Simulation summary

3R-WS2 in R3m was studied in LDA, where its K_0 equals 73 GPa. Experiment gives WS2 (P63/mmc) a bulk modulus of 61 GPa. Mg4SSe2Te in P3m1 was studied in GGA-PBEsol, where its K_0 equals 45 GPa. IrNiGeSi in Pmc21 was studied in MACE-MPA-0 (machine-learned potential), where its K_0 equals 169 GPa. Ba2PbSnO6 in Fm-3m was studied in MACE-MPA-0+D3(BJ) (machine-learned potential), where its K_0 equals 129 GPa. Within GGA-PBE, wurtzite Si0.5Ge0.5 in P63mc is found to have a K_0 of 75 GPa. Ga3SbAs2 in P3m1 was studied in LDA, where its K_0 equals 66 GPa. Within r²SCAN, Rb2PtC2 in P-3m1 is found to have a K_0 of 40 GPa. Within LDA, VCoSi in F-43m is found to have a K_0 of 219 GPa.